Computed values

RbCdAs in Cmcm by HSEsol => formation energy from the elements -0.44 eV atom⁻¹
LuSF in R-3m by PBE => formation energy from the elements -2.89 eV atom⁻¹
Co<sub>2</sub>PdNb<sub>4</sub>Se<sub>12</sub> in C2/m, no. 12 by r²SCAN+rVV10 => formation energy from the elements -0.79 eV atom⁻¹
TiNi<sub>2</sub>Si<sub>2</sub> in I4/mmm, no. 139 by r²SCAN+rVV10 => formation energy from the elements -0.66 eV atom⁻¹
SrCu<sub>2</sub>SiSe<sub>4</sub> in Ama2, no. 40 by HSE06 => formation energy from the elements -0.92 eV atom⁻¹
Cs3As2Br9 in P-3m1 by r²SCAN+rVV10 => formation energy from the elements -1.24 eV atom⁻¹
VOF in Pmn21 by r²SCAN+U => formation energy from the elements -2.84 eV atom⁻¹
LaCd4 in I4/mmm by r2SCAN => formation energy from the elements -0.30 eV atom⁻¹
Sc<sub>2</sub>Ga<sub>3</sub> in P4/m, no. 83 by r2SCAN => formation energy from the elements -0.58 eV atom⁻¹
MgP<sub>2</sub>N<sub>4</sub> in I-4, no. 82 by r2SCAN => formation energy from the elements -0.85 eV atom⁻¹
HfRuGe in Pnma, no. 62, spin-unpolarized by r2SCAN => formation energy from the elements -0.76 eV atom⁻¹
Mn<sub>2</sub>Cr<sub>3</sub>O<sub>10</sub> in P4<sub>2</sub>/mnm, no. 136 by r²SCAN+U => formation energy from the elements -1.97 eV atom⁻¹
Cu2Fe3F10 in C2/m by r²SCAN+U => formation energy from the elements -2.23 eV atom⁻¹
CsAlS<sub>2</sub> in P4<sub>2</sub>22, no. 93 by PBE => formation energy from the elements -1.30 eV atom⁻¹
Cs<sub>2</sub>MnTe<sub>2</sub> in Ibam, no. 72 by PBE => formation energy from the elements -0.81 eV atom⁻¹
ScBeSi in P-62m, no. 189 by r2SCAN => formation energy from the elements -0.44 eV atom⁻¹